rev-vdW-DF2 predicts that the reaction N2H4* → 2 NH2* on Ir(211) precovered with 1.8 CH2CHCH2 per nm² (1.09 nm² cell) (remark: this method missed its lab check on clean surfaces' barriers; any barrier to entering the layer is left out) has an Ea,app (from the gas-phase reactant) of -1.35 eV.
a mean-field microkinetic model on RPBE//rev-vdW-DF2 (worse than guessing on published processes) predicts that thermal ALD of Mo5Si3 onto the Si-terminated Mo5Si3(110) substrate from Mo((CH3)3CN)2(N(CH3)2)2, then SiH3N(CH3)2 (doses: 10 Pa for 2 s then 100 Pa for 10 s, with 5 s purges) (remark: this model missed its lab check; growth from the precursor alone may be false; the model has no sink for the precursor's carbon, so any that stays limits growth; no growth of Mo5Si3; that may be false, as this functional puts deposition too far uphill) has a net Mo GPC at 400 °C of 0.00 atoms/nm² and a net Si GPC at 400 °C of 0.00 atoms/nm².
RPBE//r²SCAN+rVV10 gives the etch step *Al + *OH + HI(g) → *Al-I + H2O(g) (HI turning OH into H2O) on hydroxyl-covered α-phase Al2O3(1-102), terminal OH 4.1 nm⁻², bridging OH 4.1 nm⁻² (1.22 nm² cell) (remark: not checked against measurements; a better way to the gas may need less; no saddle was found) an overall activation barrier including desorption (largest uphill energy difference from any state to a later one) of 0.82 eV.
RPBE//r²SCAN+rVV10 gives the removal of one surface atom as SiI2(g) on I-adsorbed Si(111) (θ = 1.3 I/nm², clean starting surface: 2×2 with adatoms and rest atoms) (1.53 nm² cell) (remark: not checked against measurements; a rebuilt layer, which a real surface needn't reach; an upper bound) an E_removal (easiest site found, any ligands from the surface) of 4.07 eV.